DFT results

Crystal & Space group & Method & Remark & Result \\
\hline
orthorhombic In$_2$AuSb & Amm2 & r²SCAN & doubtful: it includes the strain energy of another functional's geometry & ΔH$_f$ -0.12 eV per atom \\
tetragonal Co$_2$TaAl & P4/mmm & PET-OMat-S (machine-learned potential) & - & K$_0$ 191 GPa \\